Simulation summary

## Si etch reaction in which HO2⁻(aq) cleaves the Si-Si bond of the model cluster Si(OH)3-SiH3 and retains its own O-O bond, explicit solvation by 3 further H2O, 1 mol dm⁻³ etchant, by an associative mechanism
ωB97M-V/C-PCM//B3LYP-D4 results
remark: this method missed its lab check
Gibbs energy of the product complex relative to the separated reactants (25 °C): -100.9 kJ/mol

## the aqueous cleavage of the Ga-O bond of Ga(OH)2(H2O)-OGa(OH)2(H2O) (a cluster model of Ga2O3) by NH2OH (by its O), 3 further explicit waters, etchant at 1 mol/L, a path on which the metal first binds the new group
PBE0-D3(BJ)/SMD//B3LYP-D4 results
remark: this method missed its lab check; includes the metal's uptake of water; the metal may hold too few waters; forms with a further bridge, which can be much lower, were left out
Gibbs energy of the product complex relative to the separated reactants (25 °C): -4.3 kJ/mol